We ran r²SCAN+rVV10 on Pd2TlTe3 in R-3m and found that its density ρ is 8.04 g cm⁻³, its E_compound − E_competing phases is 26 meV atom⁻¹, its energy of cohesion is 3.50 eV/atom and its total DOS at the Fermi energy is 0.02 per eV per atom.